| crystal | symmetry | case | method | remark | result |
|---|---|---|---|---|---|
| YTiBr6 (yttrium titanium bromide) | Fm-3m | - | PBEsol | - | density of states N(E) averaged over approximately E_F ± 0.2 eV 0.653 states/eV per atom; spin polarization near E_F 99.90 %; maximum atom-resolved spin moment 0.838 μB |
| C2Cl4N3P | Cmcm | - | LDA | - | calculated energy band gap 3.64 eV |
| CsCaSbCl6 | P312 | - | DD-r²SCANH | - | calculated energy band gap 5.98 eV |
| SrPdAs | P-6m2 | on the lattice of BaPdAs | LDA | - | density of states N(E) averaged over approximately E_F ± 0.2 eV 0.480 states/eV per atom; mean Fermi speed 5.987 10⁵ m/s |
| NbVO5 (niobium vanadium oxide) | P4/nmm | - | evGW@r²SCAN | - | calculated smallest direct gap 4.048 eV |
| intermetallic Ti4Fe5Ga | P4/mmm | - | r²SCAN | - | cell length a 2.933 angstrom; cell parameter along the c axis 14.48 angstrom; ρ 7.202 g/cm³; mean nearest-neighbour distance 2.510 angstrom |
| B2AsSb | R3m | - | PBEsol | - | elastic stiffness c13 39.45 GPa; elastic stiffness c33 288.0 GPa; elastic stiffness c44 91.77 GPa; Poisson's ratio ν_H in the Hill approximation 0.169; Vickers hardness H_V from an empirical formula 15.27 GPa; polycrystalline longitudinal sound velocity 6.628 km/s |
| In4GaSb5 (indium gallium antimonide) | R-3m | - | PET-OMat-S (machine-learned potential) | - | volume 28.0 A^3/atom |
| CoI3 (cobalt iodide) | C2/m | - | GLLB-SC | doubtful | m_e* 1.14 m₀ |
| intermetallic Zr4W | I4/m | - | PBEsol | without LO-TO splitting | ω_max(Γ) 191 cm^-1 |
| La4InGaN2 | P-6m2 | - | MACE-MPA-0 (machine-learned potential) | - | bulk elastic modulus 51 GPa |
| intermetallic CoRu2Fe | P4/mmm | - | PET-OMat-S (machine-learned potential) | - | modulus of rigidity (Hill average) 140.9 GPa; VRH Young's modulus 339.8 GPa; elastic stiffness c11 389.5 GPa; elastic stiffness c12 41.51 GPa; elastic stiffness c13 138.9 GPa; elastic stiffness c33 313.9 GPa |